formula & space group & case & theory & remark & result \\
\hline
scandium trialuminide & Pm$\bar{3}$m, no. 221 & L1₂ structure, superimposed hydrostatic pressure of 4 GPa, [100] tension, other stresses relaxed, stress and strain relative to the pressurized cell & DFT (r2SCAN) & not checked against measurements; in r2SCAN an instability sets in before the peak & ideal tensile strength (first maximum of the true stress) 23.3 GPa; nominal tensile strain at the stress maximum 30 % \\
silicon & P6$_{3}$/mmc, no. 194 & hexagonal-diamond structure, in tension along [10-10], other stresses relaxed & DFT-PBEsol & the same calculation in r2SCAN missed its lab check & ideal tensile strength (first maximum of the true stress) 18.5 GPa \\
TiN & Fm-3m & ordered alloy with Cr on 1 of 8 Ti sites, neutral Ti7CrN8 cell of symmetry Fm-3m, in tension along [100], other stresses relaxed & RPBE & not checked against measurements; earlier instabilities weren't tested; the pure host has one before its peak & ideal tensile strength (first maximum of the true stress) 23.5 GPa; nominal tensile strain at the stress maximum 17.5 %; relative change in theoretical tensile strength σ$_{th}$ vs. the pure host -17.0 % \\
TaSi2 & P6222 & C40 structure, in tension along [2-1-10], other stresses relaxed & DFT-PBEsol & the same calculation in r2SCAN missed its lab check & ideal tensile strength (first maximum of the true stress) 30.3 GPa \\
vanadium nitride & Fm$\bar{3}$m, no. 225 & tensile loading in the [111] direction, uniaxial stress state & DFT-PBEsol & the same calculation in r2SCAN missed its lab check; in r2SCAN the structure is unstable, or nearly so, even before it's strained; another distortion may set in much earlier; earlier instabilities weren't tested & ideal tensile strength (first maximum of the true stress) 114.7 GPa \\
rhenium & P6$_{3}$/mmc, no. 194 & tensile loading in the [2$\bar{1}$$\bar{1}$0] direction, uniaxial stress state & DFT-PBEsol & the same calculation in r2SCAN missed its lab check; in r2SCAN the structure is unstable, or nearly so, even before it's strained; the structure may change to another form before the highest stress; earlier instabilities weren't tested & ideal tensile strength (first maximum of the true stress) 23.1 GPa \\
Sn substituting for Au at the Σ7 (321)[-111] symmetric tilt grain boundary in fcc Au & - & one Sn atom per 0.32 nm² of boundary, pulled along its normal at 0 K with the lateral lattice held, 44-site bicrystal 5.1 Å across at its narrowest with boundaries 12 Å apart & RPBE & not checked against measurements; usually a few % past an instability & ideal tensile strength (maximum normal stress) 5.5 GPa \\
titanium dioxide & P4$_{2}$/mnm, no. 136 & rutile-type, pulled along [100] with all other stress components at zero & DFT (r2SCAN) & this method missed its lab check; in r2SCAN an instability sets in before the peak & ideal tensile strength (first maximum of the true stress) 33.2 GPa; normalised ideal strength σ$_{id}$/E 0.217 \\